Simulation summary

crystal  case  theory  remark  log10 of the uptake rate on Cu(111) over that on SiOCH (150 °C)  log10 of the uptake rate on Cu(111) over that on SiOCH (250 °C)  log10 of the uptake rate on Cu(111) over that on SiOCH (350 °C)
adsorbate-free Cu(111) against model SiOCH (methylated a-SiO₂, 2.8 Si-bound CH₃ and 1.4 OH per square nanometre)  initial uptake of pentakis(dimethylamido)tantalum after the inhibitor acetylacetone (enol) (100 Pa; a full layer wherever it stays), precursor at 10 Pa  transition-state theory on r2SCAN+rVV10 (no better than guessing on published processes)  this method missed its lab check on sticking probabilities; first steps on ideal surfaces, not a film's selectivity; one patch of a glass that a learned potential made; the slab may have a lower form; this approach missed its lab check on selectivity; uptake on Cu(111) may be too high  -15.0  -13.2  -11.9